Compound  Case  Method  Remark  Kinetic energy of the slab (at 23.7 fs) [eV]  Kinetic energy of the slab (at 30.3 fs) [eV]  Kinetic energy of the slab (at 90.8 fs) [eV]  Kinetic energy of the slab (at 173.2 fs) [eV]  Kinetic energy of the slab (at 243.8 fs) [eV]  Kinetic energy of the slab (at 300.1 fs) [eV]
one-layer-thick 2D WSe$_2$  one impact of a neutral 50 eV Ar atom, incidence angle 0°, b = 1.12 Å from the topmost Se and b = 1.16 Å from W 1.7 Å below the top, T$_{slab}$ = 0 K, depth below the uppermost host atom, negative above  r²SCAN molecular dynamics  one trajectory, not a mean  7.43  12.44  20.95  16.15  15.08  14.42